Simulation summary

- amorphous phase of InGaZnO4 (270 K/ps quench), In atom (bonded to 5 O; 3.04 Å from the defect) at an O vacancy (charge 0; the missing O was bonded to 1 In, 1 Ga and 1 Zn; nearest metals Ga at 1.6 Å, In at 2.4 Å, Zn at 2.5 Å, Zn at 2.8 Å and In at 3.0 Å): LAK on r²SCAN geometries (remark: such values missed their lab check, which had only other elements; a learned potential made the glass; it may ionize in a larger cell) quadrupole coupling C_Q of ¹¹⁵In -190 MHz